Simulation summary

| crystal | symmetry | system | method | theoretical E$_{gap}$ [eV] |
|---|---|---|---|---|
| W$_{2}$VN$_{3}$ | C2/m | - | LDA (VWN) | 0.00 |
| Ti2WSi2Ge4 | C2 | +1.6% uniaxial strain along [010] | r²SCAN | 0.00 |